Calculated properties

r²SCAN+rVV10 gives ScNbBi$_{2}$ (space group Pmma, #51) a maximum local moment m$_{max}$ of 1.17 μB, a net magnetization of 0.00 T, an abs(P(E$_{F}$)) of 0.00 % and an energy gain of the FM state over the most stable alternative spin configuration of -20.1 meV per magnetic atom. DFT (r2SCAN) predicts that Ge$_{3}$Mo$_{4}$N$_{3}$ (space group P6$_{3}$/mcm, #193) (remark: the magnetic order is undecided) has a maximum local moment m$_{max}$ of 0.19 μB, a net magnetization of 0.00 T, an abs(P(E$_{F}$)) of 0.00 % and an energy gain of the FM state over the most stable alternative spin configuration of -1.1 meV per magnetic atom.